Simulation summary

Formula, Symmetry, Functional, Result
Na2FeTcF8, Cmmm, r2SCAN+U shifted to the HSE06 gap, "n (E ∥ a, λ = 589 nm) 1.55; n_b(589 nm) 1.50; refractive index n_c at 589 nm 1.61"
Tl2Sc2SnSe6, C2/m, r2SCAN+rVV10 shifted to the HSE06 gap, "n_b(589 nm) 2.81; n (λ = 589 nm, E at 30° to a) 3.21; principal index of refraction at λ = 589 nm with vibration direction 46° from c 3.28"
Sb2SeSI2, Pm, r2SCAN+rVV10 shifted to the HSE06 gap, "principal index of refraction at λ = 589 nm with vibration direction 36° from c 2.96; n (λ = 589 nm, E at 35° to a) 3.98; n_b(589 nm) 4.18"
CuInZrTe3, P21/m, r2SCAN+rVV10 shifted to the HSE06 gap, principal index of refraction at λ = 589 nm with vibration direction 7° from c 4.54; n_b(589 nm) 4.17; RI at 589 nm (almost normal to the bc plane) 4.53
CaCeAs2, R-3m, r2SCAN+rVV10 shifted to the HSE06 gap, ordinary refractive index at 589 nm 4.90; refractive index n_c at 589 nm 4.43
BaSrNBr, R3m, r2SCAN+rVV10 shifted to the HSE06 gap, ordinary refractive index at 589 nm 2.38; refractive index n_c at 589 nm 2.33
SnSbS2Cl, P2_1/m, r2SCAN+rVV10 shifted to the HSE06 gap, "n (λ = 589 nm, E at 8° to a) 2.77; RI at 589 nm (close to the ab-plane normal) 3.06; n_b(589 nm) 5.37"
SrAl2Ge2O8, P-3, r2SCAN shifted to the HSE06 gap, ordinary refractive index at 589 nm 1.61; refractive index n_c at 589 nm 1.62
Cs2CaV2O7, P2_1/c, r2SCAN shifted to the HSE06 gap, "RI (λ = 589 nm, ⊥ ab plane) 1.80; n (E ∥ a, λ = 589 nm) 1.90; n_b(589 nm) 1.91"
Li5USe5, C2/m, r2SCAN shifted to the HSE06 gap, "principal index of refraction at λ = 589 nm with vibration direction 32° from c 2.98; n (λ = 589 nm, E at 52° to a) 3.39; index of refraction at 9° to the b-axis for a wavelength of 589 nm 3.77"
Cs2Rb2HgSb2, R-3m, r2SCAN+rVV10 shifted to the HSE06 gap, ordinary refractive index at 589 nm 2.67; refractive index n_c at 589 nm 4.06
KAgPu2S4, Cmcm, r2SCAN shifted to the HSE06 gap, "n (E ∥ a, λ = 589 nm) 2.32; n_b(589 nm) 2.43; refractive index n_c at 589 nm 2.68"